First-principles data

compound, case, method, remark, "polymorph energy of the bulk from which the slab was cut, measured from the monoclinic (P21/c) bulk [meV per cation]"
unsupported (112) nanosheet comprising 8 cationic layers of t-ZrO₂ (P42/nmc), "hkl in the 3.6 × 3.6 × 5.2 Å cell setting, O → 2 F substitution at a coverage of 1 per 37 Å² on each surface", r2SCAN+rVV10, not checked against measurements, 60.9